DFT results

[DFT (r2SCAN)] Ag₄MgSc₃(112̄0) surface (space group R3̄m): WF = 3.72 eV
[DFT (r2SCAN)] Ga₃IrTi₂(112̄0) surface (space group P6₃/mmc): WF = 4.13 eV
[DFT (r2SCAN)] Cu₄LaSi₂(131) surface (space group Cmmm): WF = 4.12 eV
[RPBE] Ag₄GaZn(100) surface (space group Pnma): WF = 4.15 eV
[DFT (r2SCAN)] ScC (space group Pnma), (112) surface: WF = 3.51 eV
[DFT (r2SCAN)] GeNdPd₂(211) surface (space group Pnma): WF = 3.79 eV
[DFT (r2SCAN)] beta-NbPt₃(001) surface: WF = 5.03 eV
[r2SCAN+rVV10] MnP-type GePt(101) surface: WF = 5.07 eV
[DFT (r2SCAN)] N₅O₂Zr₅(203̄) surface (space group C2/m): WF = 4.03 eV
[r2SCAN+rVV10] hcp Hf(202̄3) surface: WF = 3.85 eV [expt.: Hf (P63/mmc): work function 3.53 eV (thermionic)]
[DFT-PBEsol] Ru₃Si₂Th(202̄1) surface (space group P6/mmm): WF = 4.35 eV
[DFT (r2SCAN)] Cu₃In(100) surface (space group Pmmn): WF = 4.64 eV
[r2SCAN+rVV10] Al₃BaCu₂(112̄0) surface (space group P6/mmm): WF = 3.68 eV
[DFT (r2SCAN)] NbW₇(113) surface (space group P4/mmm): WF = 4.42 eV
[r2SCAN+rVV10] TaTe4 (space group P4/mcc), (210) surface: WF = 4.21 eV
[DFT (r2SCAN)] Co₉Hf₂Tb(011̄5) surface (space group R3̄m): WF = 3.85 eV